Computed values

O-vacancy defect near the interface of an amorphous HfO2 film on amorphous Al2O3, at a depth of 0.1 Å in amorphous Al2O3 from interface 1, with 1 Al and 2 Hf nearest neighbors / HISS (remark: one site in one model; the glass itself may hold the carrier; the same calculation in HSE06 missed its lab check) / E_t − E_v (-1/-2), a-HfO2: 6.28 eV
hydroxylated α-Al2O3(0001) slab bearing 15.3 bridging OH per square nanometer of surface, band of the C-C stretch of CH2 bonded to C and Si (mixed with the rock of CH3 bonded to C; the higher in wavenumber of 2 such; one mode per cell) at the reacting site after the step O-H* + Si(nPr)Cl3 → O-Si(nPr)Cl2* + HCl, in-plane cell area of 1.4 nm² / rev-vdW-DF2 (remark: not checked against measurements; the product may have lower forms) / infrared intensity per cell for polarization perpendicular to the surface: 0.4 km/mol
baddeleyite-type HfO2, barium–tantalum complex (Ba_Hf–Ta_Hf), N↑ − N↓ equivalent to 0 μB at q = -1 and 1 μB at q = -2 / DD-r2SCAN (remark: such barriers missed their lab check, and real ones can be far lower) / Marcus activation energy for electron capture by the defect in charge state -1: 0.01 eV
rock salt-type GaN:Ca,Sn (16.7% Ca, 16.7% Sn, relative to all cations), zero stress, one Ga32Ca8Sn8N48 special quasirandom structure (SQS) / LDA (remark: the same calculation in r2SCAN+rVV10 missed its lab check) / energy referenced to the wurtzite polymorph: 435.5 meV per formula unit
amorphous Ga-Zn mixed oxide with a molar Ga-to-Zn ratio of 2:1, O atom (neighbours Ga at 1.86 Å (which has 4 O), Ga at 1.87 Å (4 O), Zn at 1.98 Å (4 O); 2.4 Å from the defect) at an O vacancy (charge +2; the missing O was bonded to 2 Ga and 1 Zn; nearest metals Zn at 1.7 Å, Ga at 2.2 Å, Ga at 2.6 Å, Ga at 3.1 Å and Zn at 3.1 Å), broadening = 1 eV, energy calibrated to expt. ZnO peak / LAK with a full core hole on r2SCAN geometries (remark: not checked against measurements; a learned potential made the glass; includes a lasting rearrangement of the glass) / O K-edge absorption cross section at the 1st of 2 peaks: 1.47 Mb / cross section at the 2nd of 2 maxima in the O K-edge NEXAFS: 0.47 Mb
metal-ferroelectric-metal stack of (111)-oriented Pca2_1 Hf0.5Zr0.5O2 and Rh(111) electrodes at zero bias, 6 cation planes thick, ordered alloy, fcc Rh strained to fit the film, abrupt single-domain model, polarization counted from cubic fluorite, with 1/2 O removed and 1/2 F added for each outermost cation at its top interface, polarized away from the top interface, at the interface that the polarization points toward / r2SCAN+rVV10 (remark: not checked against measurements) / surface density of contacts between the film's O and the electrode's Rh: 6.6 per nm² / length of the shortest contact between oxygen in the film and rhodium in the electrode: 2.01 Å / mean separation of film O and electrode Rh atoms in contact across the interface: 2.07 Å / surface density of contacts between the film's Zr and the electrode's Rh: 17.7 per nm² / length of the shortest contact between zirconium in the film and rhodium in the electrode: 2.85 Å / mean separation of film Zr and electrode Rh atoms in contact across the interface: 3.35 Å
bare (10-10) surface of AlN, ordered monolayer of the thiol C10H5F17S (R-SH → RS* + H*, R = 1H,1H,2H,2H-perfluorodecyl, H* on a surface anion), grafting density 2.16 molecules/nm², 1 per simulation cell / optB88-vdW on rev-vdW-DF2 geometries (remark: this kind of calculation missed its lab check; such changes were mostly too negative) / Φ_coated − Φ_uncoated (step in E_vac at zero band bending): -0.62 eV
non-crystalline In–Ga–Zn oxide with [In]:[Ga]:[Zn] = 5:1:6, O atom (bonded to 3 In and 1 Zn; 3.90 Å from the defect) at an O vacancy (charge 0; the missing O was bonded to 4 Zn; nearest metals Zn at 1.6 Å, Zn at 1.6 Å, Zn at 1.7 Å, Zn at 2.1 Å and Ga at 3.5 Å) / LAK on r2SCAN geometries (remark: such values missed their lab check; a learned potential made the glass; the sign means little, as η is near 1) / ¹⁷O C_Q: 1.60 MHz
sinoite (Si2N2O), boron substituting for silicon (B_Si), N↑ − N↓ equivalent to 2 μB at q = +1 and 1 μB at q = 0 / DD-r2SCAN / mass-weighted lattice relaxation ΔQ between the +1 and 0 charge states: 1.17 amu^½ Å / maximum ionic displacement between the +1 and 0 charge states: 0.12 Å
hydroxylated α-cristobalite SiO2(101) (single silanols, 4.9 OH/nm²), reaction O-H* + SiHMe(OEt)2 → O-SiHMe(OEt)* + EtOH (first ligand exchange), in-plane supercell area of 1.63 nm² / HSE06-D3(BJ)//r2SCAN+rVV10 (remark: r2SCAN+rVV10 missed its lab check on barriers) / energy barrier relative to the adsorbed reactants: 1.20 eV / E_TS relative to the separated reactants: 0.10 eV / activation barrier for the reverse reaction, starting from the adsorbed products: 1.22 eV / overall barrier for reaction and desorption, taken as the largest uphill energy difference from any earlier to any later state: 1.20 eV
amorphous In-Ga-Zn oxide (In:Ga:Zn = 3:2:1), O atom (neighbours Ga at 1.84 Å (which has 4 O), Ga at 2.00 Å (5 O), Zn at 2.05 Å (4 O), Zn at 2.18 Å (5 O)), defect-free, quenched sample 7, 1 eV broadening, energy scale calibrated to ZnO's measured peak / LAK with a full core hole on r2SCAN geometries (remark: not checked against measurements; a learned potential made the glass) / O K-edge absorption cross section at the 1st of 2 peaks: 1.17 Mb / cross section at the 2nd of 2 maxima in the O K-edge NEXAFS: 0.89 Mb
amorphous In-Zn mixed oxide with a molar In-to-Zn ratio of 2:1, O atom (bonded to 2 In and 1 Zn; 2.86 Å from the defect) at two interstitial H from a split H2 (charge 0; as one H on metal and a hydroxyl; the metals nearest to either H are Zn at 1.6 Å, Zn at 1.7 Å, In at 2.6 Å, Zn at 2.6 Å and In at 2.6 Å) / LAK on r2SCAN geometries (remark: such values missed their lab check; a learned potential made the glass) / ¹⁷O C_Q: 4.82 MHz